First-principles data

Compound; Space group; Case; Functional; Average outward displacement of the defect's nearest neighbors [Å]; Largest displacement magnitude among host-lattice atoms [Å]
Cd3SeTe2; P2; neutral Se-on-Te antisite (Se_Te) (site 1 of 3), 24 atoms/cell; HSE; -0.123; 0.129
Au3Se4V; P-43m; neutral vanadium vacancy (Vac_V), 32 atoms/cell; r²SCAN; 0.575; 0.779
Pt12ScSn3; P4/mmm; neutral Pt vacancy (V_Pt) (site 5 of 5), 32 atoms/cell; r²SCAN; -0.042; 0.115
ordered Sc0.4In0.2Ga0.4N; R-3m; neutral Sc vacancy (V_Sc), 40 atoms/cell; r²SCAN; 0.110; 0.122